DFT results

r2SCAN run on Rb₃V₅O₁₄ in P31m, trigonal finished: high-frequency relative permittivity = 4.03, ionic part of the relative permittivity = 13.4, optical index n = 2.01, birefringence = 0.497, reflectivity below the band gap = 0.112, high-frequency polarizability α_∞ = 41.8 Å³ per formula unit
HSE06 run on Cs2GeF6 in Fm-3m finished: high-frequency relative permittivity = 1.98, optical index n = 1.41, birefringence = 0.000, reflectivity below the band gap = 0.029, high-frequency polarizability α_∞ = 10.7 Å³ per formula unit
HSE06 run on SrZr₄(AsO₄)₆ in R-3, rhombohedral finished: high-frequency relative permittivity = 2.91, optical index n = 1.71, birefringence = 0.002, reflectivity below the band gap = 0.068, high-frequency polarizability α_∞ = 52.1 Å³ per formula unit
r2SCAN and r2SCAN+rVV10 run on Al2Si2O5(OH)4 in P1 finished: high-frequency relative permittivity = 2.47, ionic part of the relative permittivity = 3.25, optical index n = 1.57, birefringence = 0.015, reflectivity below the band gap = 0.049, high-frequency polarizability α_∞ = 12.7 Å³ per formula unit [measured: refractive index = 1.56 (kaolin, powder, mean index), size of the birefringence = 0.007 (kaolin)]
r2SCAN run on BiMgO(PO₄) in P2₁/c, monoclinic finished: high-frequency relative permittivity = 3.49, ionic part of the relative permittivity = 9.63, optical index n = 1.87, birefringence = 0.104, reflectivity below the band gap = 0.092, high-frequency polarizability α_∞ = 11.0 Å³ per formula unit
HSE06 run on xenotime erbium orthophosphate finished: high-frequency relative permittivity = 3.03, optical index n = 1.74, birefringence = 0.092, reflectivity below the band gap = 0.073, high-frequency polarizability α_∞ = 6.71 Å³ per formula unit [measured: refractive index = 1.676 (at 589 nm, in the basal plane)]
r2SCAN run on SrCaMgSi2O7 in P21 finished: high-frequency relative permittivity = 2.73, ionic part of the relative permittivity = 6.26, optical index n = 1.65, birefringence = 0.013, reflectivity below the band gap = 0.060, high-frequency polarizability α_∞ = 13.9 Å³ per formula unit
HSE06 run on Cs2U3(HPO3)4(PO4)2 in C2/m finished: high-frequency relative permittivity = 2.73, optical index n = 1.65, birefringence = 0.081, reflectivity below the band gap = 0.060, high-frequency polarizability α_∞ = 48.1 Å³ per formula unit
HSE06 run on CuGa₂AsSe₂ in I-4m2, tetragonal finished: high-frequency relative permittivity = 8.87, optical index n = 2.98, birefringence = 0.011, reflectivity below the band gap = 0.247, high-frequency polarizability α_∞ = 23.0 Å³ per formula unit
r2SCAN and HSE06 run on CuAlF₆ in R-3, rhombohedral finished: high-frequency relative permittivity = 2.74, ionic part of the relative permittivity = 3.36, optical index n = 1.66, birefringence = 0.029, reflectivity below the band gap = 0.061, high-frequency polarizability α_∞ = 7.45 Å³ per formula unit
r2SCAN and r2SCAN+rVV10 run on Ag₂InAlTe₄ in I-4, tetragonal finished: high-frequency relative permittivity = 8.55, ionic part of the relative permittivity = 2.16, optical index n = 2.92, birefringence = 0.002, reflectivity below the band gap = 0.240, high-frequency polarizability α_∞ = 43.5 Å³ per formula unit
r2SCAN run on CsNdP4O12 in P21 finished: high-frequency relative permittivity = 2.44, ionic part of the relative permittivity = 3.81, optical index n = 1.56, birefringence = 0.006, reflectivity below the band gap = 0.048, high-frequency polarizability α_∞ = 22.3 Å³ per formula unit
r2SCAN run on Sr₇H₁₂Br₂ in P-6, hexagonal finished: high-frequency relative permittivity = 3.77, ionic part of the relative permittivity = 5.75, optical index n = 1.94, birefringence = 0.021, reflectivity below the band gap = 0.102, high-frequency polarizability α_∞ = 40.1 Å³ per formula unit
r2SCAN and r2SCAN+rVV10 run on anti-K2NiF4-type Ba₄Sb₂O (remark: has imaginary modes) finished: high-frequency relative permittivity = 8.00, optical index n = 2.83, birefringence = 0.123, reflectivity below the band gap = 0.228, high-frequency polarizability α_∞ = 42.0 Å³ per formula unit, wavenumber of the highest-lying longitudinal polar phonon = 260 cm⁻¹
r2SCAN and r2SCAN+rVV10 run on beta-potassium ditelluride in P6₃/mmc, hexagonal finished: high-frequency relative permittivity = 4.64, ionic part of the relative permittivity = 2.13, optical index n = 2.15, birefringence = 0.529, reflectivity below the band gap = 0.134, high-frequency polarizability α_∞ = 21.3 Å³ per formula unit
HSE06 run on Sr₄GeN₄ in C2/c, monoclinic finished: high-frequency relative permittivity = 5.31, optical index n = 2.30, birefringence = 0.060, reflectivity below the band gap = 0.156, high-frequency polarizability α_∞ = 23.0 Å³ per formula unit